Simulation summary

Formula, Case, Functional, Remark, "Core-level Rh 3d5/2 binding energy (from the Fermi level, calibrated to one measured line) [eV]", Core-level Rh 3d5/2 binding-energy shift (relative to the substrate's own line) [eV]
adsorbate-free Rh (111) facet, "surface Rh atom (bonded to 9 Rh, and to Al of the adsorbate; level with the adsorbate-free surface's top heavy atom) beside intact adsorbed AlMeCl2, areal coverage of 1.01 per square nanometer", PBEsol ΔSCF on r2SCAN+rVV10 geometries, "its lab check passed, but had no case like this", 306.79, -0.43